Simulation summary

[PET-OMat-S (machine-learned potential)] InZn2Hf3 in P4/mmm (remark: without LO-TO splitting): ω_max(Γ) = 177 cm^-1
[PET-OMat-S (machine-learned potential)] SnTiZr in I4/mmm (remark: without LO-TO splitting): ω_max(Γ) = 268 cm^-1